First-principles data

Ru_i in hexagonal GeO2 was studied in G0W0@r²SCAN + r²SCAN relaxation energies (remark: a lower state may be missing; less sure for a partly filled d or f shell; an unsure finite-size correction; the host's gap may be too narrow; not converged with the cell's size; not checked against measurements), where its triple donor level (2+/3+) above Ev equals 2.95 eV and its double donor level (1+/2+) above Ev equals 4.11 eV.
The reaction N-Hf(NMe2)3* + NH3 + NH3 → N-Hf(NH2)(NMe2)2* + HNMe2 + NH3 (co-reactant's ligand exchange; following N-H* + Hf(NMe2)4 → N-Hf(NMe2)3* + HNMe2; the grafted Hf is bonded to one NH and one NH2 of the surface) on β-Si3N4(0001) with 6.0 NH2 and 6.0 NH per nm² (1.50 nm² cell) was studied in HSE06-D3(BJ)//r²SCAN+rVV10 (remark: r2SCAN+rVV10 missed its lab check on barriers), where its Ea (relative to the adsorbed state) equals 1.16 eV, its relative energy of the transition state (zero = separated reactants) equals 0.07 eV, its ΔE‡_rev (adsorbed products) equals 0.55 eV and its maximum uphill energy along the full pathway through desorption, from any state to any later one equals 1.19 eV.
W_i in orthorhombic ordered Hf0.5Zr0.5O2 (Cmmm, #65) (at the chemical-potential limit giving the lowest formation energy, Δμ(W) = 0 eV (elemental reference)) was studied in r²SCAN with HSE06 band edges (remark: a lower state may be missing; not checked against measurements), where its formation energy in the -3 charge state with the Fermi level at the valence band maximum equals 19.82 eV and its formation energy in the -4 charge state with the Fermi level at the valence band maximum equals 24.46 eV.
MoF5* + SiCl3* → MoF4* + SiCl3F* on tetragonal MoSi2(112) (Si termination) was studied in harmonic transition-state theory on RPBE//rev-vdW-DF2 (remark: a lower path, on which other bonds change too, may exist; further bonds break past the saddle), where its lg(kf/s⁻¹) at 200 °C, site-normalised, unit coverages equals -1.2, its lg(kf/s⁻¹) at 300 °C, site-normalised, unit coverages equals 1.2, its lg(kf/s⁻¹) at 400 °C, site-normalised, unit coverages equals 2.9 and its log10 kb (s⁻¹ per site, unit coverages) at 300 °C equals 1.2.
a Si dangling bond (backed by one Ge, one O and one Si) with added O near the interface of HfO2/SiO2 on Si0.75Ge0.25(001) strained to Si (0.6 Å into Si0.75Ge0.25 from interface 1 (top (001) face of Si0.75Ge0.25, in contact with SiO2)) was studied in TASK (remark: one site in one model; one charge is only metastable; a lower structure may be missing; the passivant also bonds to other atoms; the same calculation in HSE06 missed its lab check), where its defect transition level (0/-1) above EV of Si0.75Ge0.25 equals -0.32 eV.
The band of the C-H stretch of CH bonded to two C and Ru (5 modes per cell) at the reacting site after the step O-H* + RuCp2 → O-Ru(C5H5)* + CpH on α-cristobalite SiO2(101) with 4.9 single silanols per nm² (1.6 nm² cell) was studied in DFT-PBEsol (remark: not checked against measurements; the product may have lower forms), where its out-of-plane IR intensity per cell equals 4.3 km/mol.
Methylsilane adsorbed on pristine Si(100) with tilted dimers in a p(2×2) arrangement (lateral cell area: 1.18 nm²) was studied in r²SCAN+rVV10, where its difference in cell dipole moment, after minus before adsorption (positive if its positive end points outward) equals 0.40 e Å, its zero-point energy correction to the adsorption energy equals 0.02 eV and its molar entropy of adsorption (harmonic) at 250 °C and 1 bar equals -140 J/(mol K).
A Zn atom (bonded to 4 O; 2.94 Å from the defect) at an O vacancy holding one H (charge -1; as H on metal; the missing O was bonded to 4 Zn; nearest metals Zn at 1.5 Å, Zn at 1.7 Å, In at 2.1 Å, Zn at 2.7 Å and Zn at 3.3 Å) in amorphous multicomponent oxide with In, Ga and Zn cations in a mole ratio of 1:1:4 was studied in HSE06 on r²SCAN geometries (remark: such values missed their lab check; a learned potential made the glass; it may ionize in a larger cell; metals trap two of the electrons, and in HSE06 such forms are almost never as stable as charge +1), where its QCC C_Q for Zn-67 equals -15.1 MHz.